Simulation summary

When CoBiS in P213 is calculated with DFT-r2SCAN, the band-gap shift per unit pressure is -0.8 meV/GPa, the calculated band gap volume deformation potential is 0.08 eV, the calculated V(∂Eg^dir/∂V) is 0.15 eV and the bulk modulus (K) is 109 GPa.

When Ag6Zn3Al in P21/m is calculated with DFT-r2SCAN, the number of electrons in occupied 4d states per Ag atom is 9.8, the occupied Ag 4d band center relative to the Fermi level is -5.36 eV, the number of electrons in occupied 3d states per Zn atom is 10, the occupied Zn 3d band center relative to the Fermi level is -7.81 eV, the number of electrons in occupied 3p states per Al atom is 2.8 and the occupied Al 3p band center relative to the Fermi level is -3.75 eV.

When Mg3As2 in R-3c is calculated with DFT-r2SCAN, the density-of-states mass of conduction electrons is 1.2 mₑ, the effective density of states for electrons at T = 300 K is 3.5e+19 cm⁻³, the energy difference between the first and second conduction bands is 0.00 eV, the effective mass of holes is 0.45 mₑ, the valence band DOS mass is 0.81 mₑ and the effective density of states for holes at T = 300 K is 1.8e+19 cm⁻³.

We ran DFT-r2SCAN on Sn4Sc3Y2 in P21/c and found that its N(EF) is 0.48 per eV per atom.

We ran DFT-r2SCAN on AuY2Ge2 in P4/mbm and found that its electric field gradient Vzz at Y is -3.93 ×10²¹ V/m², its EFG asymmetry (Y) is 0.89, its electric field gradient Vzz at Ge is -14.1 ×10²¹ V/m², its EFG asymmetry (Ge) is 0.10, its magnitude of the Ge quadrupole coupling constant is 66.8 MHz and its Ge NQR frequency ν_NQR (highest line) is 11.1 MHz.

We ran DFT-r2SCAN on Mn2Sr2Si2C in C2/m and found that its shortest Mn–C bond length is 1.87 Å, its shortest Mn–Si bond length is 2.46 Å and its shortest Sr–C bond length is 2.82 Å.

We ran DFT-r2SCAN on Eu2BaSi3O10 in P21/m and found that its μ_Eu is 5.92 μ_B.

We ran DFT-r2SCAN on Zn2La3Sr in P4/mmm and found that its magnetization M is 0.00 Bohr magnetons per atom.

When Bi2Sc5Sb2 in Cmce is calculated with DFT-r2SCAN, the Sc 3d contribution to N(EF) in states per eV per Sc atom is 0.67, the Bi 6s contribution to N(EF) in states per eV per Bi atom is 0.004, the Bi 6p contribution to N(EF) in states per eV per Bi atom is 0.049, the Sb 5s contribution to N(EF) in states per eV per Sb atom is 0.005 and the Sb 5p contribution to N(EF) in states per eV per Sb atom is 0.061.

We ran r2SCAN+rVV10 on PaHCl2 in P63/mmc and found that its N(EF) is 0.037 per eV per atom.

When ordered Hf0.75Ti0.25S2 in R-3m is calculated with r2SCAN+rVV10 shifted to the HSE06 gap, the long-wavelength index of refraction is 2.92, the clamped-ion dielectric permittivity ε(∞) is 8.55, the n(589 nm) is 3.43, the long-wavelength birefringence is 0.523, the birefringence Δn at 589 nm is 0.753 and the direct optical absorption onset E_onset at 1 μm⁻¹ is 1.50 eV.

We ran DFT-r2SCAN on Zr2RhPt3Si4 in P-4m2 and found that its plasma frequency ωp is 2.58 eV, its √⟨v_F²⟩ is 4.16 ×10⁵ m/s, its ρ0λ product is 35.9 ×10⁻¹⁶ Ω m², its lowest free-carrier plasma energy is 1.97 eV, its maximum plasma frequency is 2.83 eV and its resistivity × MFP along the best axis is 28.8 ×10⁻¹⁶ Ω m².

We ran DFT-r2SCAN on Zn2Ba3Si2 in C2/m and found that its L* value is 72, its a* coordinate in CIELAB color space is -2, its b* value is 4 and its CIELAB chroma C* is 4.

We ran DFT-r2SCAN on Zn2AgMg4Ba in R-3m and found that its (ρλ)_max (worst transport axis) is 47.3 ×10⁻¹⁶ Ω m².

When In3CsO5 in Pnma is calculated with DFT-r2SCAN, the mean Cs Bader volume is 32.3 Å3, the mean In Bader volume is 12.2 Å3 and the mean O Bader volume is 14.5 Å3.

When Pa2CaSe6 in C2/m is calculated with r2SCAN+rVV10, the valence-band separation Ev1 − Ev2 is 0.00 eV.